Simulation summary

We ran MS2 on Pb4SnSeTe2S2 in Imm2 (remark: doubtful: it includes the strain energy of another functional's geometry) and found that its formation energy referenced to the Imm2 phases of Pb4SnSeTe4 and Pb4SnSeS4 is 36.04 meV atom⁻¹.